Calculations on the dissociation of adsorbed SiFN(CH3)2 into adsorbed SiN(CH3)2 and adsorbed F on the Si-terminated (021) surface of C49-TiSi2 (indexed with a < c < b) with harmonic transition-state theory on rev-vdW-DF2 (remark: this method missed its lab check on barriers) yield a decadic logarithm of the forward rate coefficient in s⁻¹ at 200 °C of 5.3, a decadic logarithm of the forward rate coefficient in s⁻¹ at 300 °C of 6.8, a decadic logarithm of the forward rate coefficient in s⁻¹ at 400 °C of 8.0 and a 300 °C reverse rate constant per site at unit coverages, log10(k/s⁻¹) of 4.4.

With harmonic transition-state theory on r²SCAN+rVV10//rev-vdW-DF2, we obtain for the reaction Al(Cp)* → Al* + (Cp)* on Al/Rh-terminated RhAl(110) (remark: the same calculation in rev-vdW-DF2 missed its lab check on barriers; DFT didn't follow the whole path) a decadic logarithm of the forward rate coefficient in s⁻¹ at 200 °C of 0.9, a decadic logarithm of the forward rate coefficient in s⁻¹ at 300 °C of 2.8, a decadic logarithm of the forward rate coefficient in s⁻¹ at 400 °C of 4.2, a 300 °C reverse rate constant per site at unit coverages, log10(k/s⁻¹) of 10.0 and a log10 of the reaction probability per gas-surface collision at 300 °C of 0.0.

Calculations on CH3CCH* dissociation to CH3CC* + H* at the (0001) surface of cobalt with harmonic transition-state theory on RPBE//rev-vdW-DF2 yield a decadic logarithm of the forward rate coefficient in s⁻¹ at 200 °C of 4.2, a decadic logarithm of the forward rate coefficient in s⁻¹ at 300 °C of 5.8, a decadic logarithm of the forward rate coefficient in s⁻¹ at 400 °C of 7.0, a 300 °C reverse rate constant per site at unit coverages, log10(k/s⁻¹) of 7.4 and a log10 of the reaction probability per gas-surface collision at 300 °C of 0.0.

Calculations on MoOBr_ads → MoBr_ads + O_ads on silicon-terminated Mo3Si(110) with harmonic transition-state theory on r²SCAN+rVV10//rev-vdW-DF2 (remark: the same calculation in rev-vdW-DF2 missed its lab check on barriers) yield a decadic logarithm of the forward rate coefficient in s⁻¹ at 200 °C of 2.6, a decadic logarithm of the forward rate coefficient in s⁻¹ at 300 °C of 4.5, a decadic logarithm of the forward rate coefficient in s⁻¹ at 400 °C of 5.8 and a 300 °C reverse rate constant per site at unit coverages, log10(k/s⁻¹) of 8.0.